With PBEsol, we obtain for hexagonal LiNbTe2 (P63/mmc) a cell length a of 3.716 Å, a length of lattice vector c of 14.73 Å, a ρ of 6.695 g/cm3 and an avg. NN distance r_NN of 2.805 Å.